Computed values

When the point defect Pb_Ag in Co2AgS4 (space group I41/amd) (on 1 of 4 sublattice sites) is calculated with PET-OMat-S (machine-learned potential), the energy of substitution is -0.11 eV.